SiH3Cl adsorbed on Si-terminated NbSi2(10-12) precovered with 9.1 Cl per nm², 1.53 nm² cell / RPBE//rev-vdW-DF2 (remark: the same calculation in rev-vdW-DF2 missed its lab check on clean surfaces; the surface itself rearranges; the layer rearranges into a lower form than its reference; an adsorbed state may be short-lived; the layer has a lower arrangement that the search missed; the search may have missed a lower arrangement of the layer; may include a further rebuilding of the surface) / chemisorption or physisorption energy (negative if bound) 0.16 eV
Al(Me-amd)(CH3)2* on mixed Al/Ru-terminated RuAl(110), Me-amd: N,N'-dimethylacetamidinate / rev-vdW-DF2 (remark: this method missed its lab check; some starts fell apart, so it may be short-lived) / chemisorption or physisorption energy (negative if bound) -2.09 eV / formation energy relative to Al(s), CH4(g), NH3(g) and H2(g) 2.50 eV
O3 adsorbed on the Ir(211) surface precovered with 1.8 × 10^14 CH2CHCH2/cm², 1.09 nm² surface supercell / r2SCAN+rVV10//rev-vdW-DF2 (remark: the same calculation in rev-vdW-DF2 missed its lab check on clean surfaces; a stray imaginary mode, so a lower structure may lie near; an adsorbed state may be short-lived; it may split as it lands) / chemisorption or physisorption energy (negative if bound) -3.94 eV
Si2Cl6 adsorbed on α-cristobalite SiO2(101) with 4.9 F per nm², coverage 0.61 per nm², intact / ωB97M-V//r2SCAN+rVV10 (remark: not checked against measurements) / E_slab+ads − E_slab − E_ads,free -0.53 eV
Ru(acac)3 adsorbed on Ru(10-15) precovered with 8.9 H per nm², 1.69 nm² cell, acac: acetylacetonate / RPBE//rev-vdW-DF2 (remark: the same calculation in rev-vdW-DF2 missed its lab check on clean surfaces) / chemisorption or physisorption energy (negative if bound) 1.06 eV / ΔE_ads relative to the clean surface (positive = weaker adsorption) 2.50 eV
CF3C(OH)=CHC(O)CF3 adsorbed on the bare Pd(111) surface, intact molecule, surface coverage 0.95 nm^-2 / vdW-DF2 (remark: the same calculation in r2SCAN+rVV10 missed its lab check) / E_slab+ads − E_slab − E_ads,free -0.43 eV
adsorbed HI on Al-terminated Al3Ta(110) carrying 6.5 pre-adsorbed I per nm², 1.4 nm² surface supercell / rev-vdW-DF2 (remark: this method missed its lab check on clean surfaces; the layer has a lower arrangement that the search missed) / chemisorption or physisorption energy (negative if bound) -0.28 eV
CF2 on GaN(0001) with 0.75 F per top Ga atom, intact molecule, surface coverage 0.95 nm^-2 / r2SCAN+rVV10 in VASP (remark: not checked against measurements; the slab has an unscreened polarization field; a bond of the surface opens) / E_slab+ads − E_slab − E_ads,free -2.30 eV
acetylacetone (enol) adsorbed on GaAs(100)-(2×2), ending in As-S pairs, coverage 0.78 per nm², intact / HSE06-D3//r2SCAN+rVV10 (remark: not checked against measurements) / E_slab+ads − E_slab − E_ads,free -0.89 eV
Si2Cl6 over fluorinated c-Y2O3(111) (bixbyite, 3.1 F_br per nm²), intact molecule, surface coverage 0.52 nm^-2 / ωB97M-V//r2SCAN+rVV10 (remark: not checked against measurements; at best metastable, as a reacted form is lower in r2SCAN+rVV10) / E_slab+ads − E_slab − E_ads,free -2.49 eV
adsorbed AsH3 on the hydroxylated (001) surface of monoclinic HfO2, with 7.6 bridging OH groups per nm², intact molecule, surface coverage 0.95 nm^-2 / ωB97M-V//r2SCAN+rVV10 (remark: not checked against measurements) / E_slab+ads − E_slab − E_ads,free -0.50 eV
SiH3CH3 adsorbate on RuSi(110) in the CsCl structure, terminated by both Ru and Si, carrying 14.4 preadsorbed Si per nm², 0.97 nm² surface supercell / optB88-vdW//rev-vdW-DF2 (remark: the same calculation in rev-vdW-DF2 missed its lab check on clean surfaces) / chemisorption or physisorption energy (negative if bound) -0.37 eV